* orthorhombic BaCa4Bi2O2 (barium calcium bismuth oxide) [Pmm2, No. 25]: r²SCAN (remark: doubtful: the cell and its end members may not have kept one structure) mixing energy relative to Ba5Bi2O2 and Ca5Bi2O2 in the P4/mmm structure 56.60 meV per atom